Simulation summary

Q: What does PBEsol on rescaled r2SCAN geometries give for C trapped at a vacancy of Pt in Al2Pt (space group Fm-3m) (remark: not checked against measurements; a lower, broken-up form of the interstitial isn't counted)?
A: The log10 of the vacancies per host atom needed to trap half of the C (100 °C) is -37.8, the log10 of the vacancies per host atom needed to trap half of the C (400 °C) is -21.4 and the log10 of the vacancies per host atom needed to trap half of the C (800 °C) is -13.8.